Formula	Space group	System	Theory	Remark	Result
clean (0001) facet of Ru	-	bis(2,4-dimethylpentadienyl)ruthenium adsorbed on a full inhibitor layer of acetylacetone (enol) (bound by Hacac → C5H7O2* + ½ H2; 2.5 per nm²), less one molecule per cell,, 1.57 nm² cell, gas at 10 Pa	transition-state theory on rev-vdW-DF2//r2SCAN+rVV10	not checked against measurements; with estimated vibrations	log10 θeq of the intact molecule at 250 °C, neglecting reactions -7.3
amorphous InGaZnO4 (a-InGaZnO4)	-	O atom (bonded to 1 Ga and 2 Zn; to 1 Ga and 3 Zn without the defect; 3.87 Å from the defect) at an O vacancy (charge 0; the missing O was bonded to 1 In, 1 Ga and 2 Zn; nearest metals Ga at 1.7 Å, Zn at 1.8 Å, Zn at 2.3 Å, In at 2.4 Å and Zn at 3.2 Å)	HSE06 on r2SCAN geometries	such values missed their lab check; a learned potential made the glass	C_Q(¹⁷O) 5.55 MHz
boron nitride (BN)	#216	(110) antiphase boundary, after sliding sideways from the ideal structure, with 2×10²⁰ free holes per cm³	r2SCAN meta-GGA	-	excess volume per unit fault area, ΔV/A 0.067 Å
gaseous MnCl(CO)3	-	name: tricarbonylchloromanganese	r2SCAN-D4//ωB97X-D3(BJ)	not checked against measurements	adiabatic ionization energy (AIE) 8.36 eV; EA_v 1.89 eV; EA (adiabatic) 2.29 eV
gaseous SOF4	-	name: thionyl tetrafluoride	CCSD(T)//ωB97X-D3(BJ)	not checked against measurements	vertical ionization potential 13.45 eV; adiabatic ionization energy (AIE) 12.27 eV; VDE (anion) 4.38 eV
rutile TiO2 supercell (8 formula units) containing 1 oxygen vacancy and 2 Y substituting for Ti	-	lowest arrangement found, (110) film clamped to the lattice of RuO2, space group Cm	DD-PBE0 on r2SCAN+rVV10 geometries	not checked against measurements; the rutile cell is partly reconstructed; for one orientation of the dopants	calculated band gap 4.48 eV
tin at the coincidence-lattice interface of copper (111) with the oxygen-terminated (0001) face of α-phase Al2O3	-	substituting on the most compressed Cu site, one solute atom per 0.72 nm², matched at 13:4 surface cells, rotated by 13.9°, Al2O3 strained by -4.2% and -4.2%	r2SCAN meta-GGA	not checked against measurements; an idealized interface, with no sites tried inside the Al2O3; the host has moments that may be an artifact	dopant or impurity segregation energy, bulk Cu substitutional site as zero (negative if trapped) -1.74 eV
surface reaction CH3CCH* → CH2CCH* + H* on the Si-terminated IrSi(011) surface (axes b < a < c)	-	-	rev-vdW-DF2	-	TS C···H distance (bond cleavage) 1.65 Å; magnitude of the TS imaginary frequency with the slab atoms held fixed 688 cm-1; q_ads(TS), net Bader charge -1.27 e; ZPE correction to the forward barrier -0.17 eV